Simulation summary

compound  case  theory  remark  result
wurtzite ZnO containing 8.33 at.% calcium relative to total cations  single-domain (0001) epitaxial film, -1% biaxial strain, alloy modeled by one Zn44Ca4O48 SQS  DFT (LDA)  the same calculation in r2SCAN+rVV10 missed its lab check  d33,f along the film normal 5.83 pm/V
silicon-doped wurtzite AlN (6.25% of the cation sites) with 2.08% compensating cation vacancies  single-domain (0001) epitaxial film, +2% biaxial strain, alloy modeled by one Al44Si3N48 SQS  DFT-PBEsol  the same calculation in r2SCAN+rVV10 missed its lab check  d33,f along the film normal 7.08 pm/V
polar orthorhombic (Pca21) ZrO2 with Al on 12.5% of the cation sites and F on 6.25% of the anion sites  σ = 0, Zr28Al4O60F4 SQS (one configuration), monodomain, direction 1 = longest axis, direction 3 = +P defined from the fluorite structure  r2SCAN+rVV10  not checked against measurements; the polar phase is strongly distorted; a more distorted form of the stress-free polar phase is lower  piezoelectric strain coefficient d33,f of a laterally clamped film, along c -6.86 pm/V
charge-compensated Al/Ti co-doped polar orthorhombic ZrO2 (Pca2_1) with Al on 12.5% and Ti on 6.25% of cation sites and vacancies on 3.12% of O sites  σ = 0, Zr26Al4Ti2O62 SQS (one configuration), monodomain, direction 1 = longest axis, direction 3 = +P defined from the fluorite structure  r2SCAN+rVV10  not checked against measurements  piezoelectric strain coefficient d33,f of a laterally clamped film, along c -5.91 pm/V